DFT results

cubic MgSe(100)/tetragonal CuInS2(110) heterojunction by r2SCAN+rVV10 with HSE06 band edges => valence offset (film less substrate) -0.699 eV, conduction offset (film less substrate) 0.650 eV
Ca2AsI (space group R-3m) by r2SCAN+rVV10 => shear modulus 23 GPa, Young's modulus 57 GPa